compound  symmetry  functional  formation energy per atom [eV atom⁻¹]
MoN2  Fd-3m  r2SCAN+rVV10  -0.08
Sr3Rh2  P4/mbm  DFT-r2SCAN  -0.10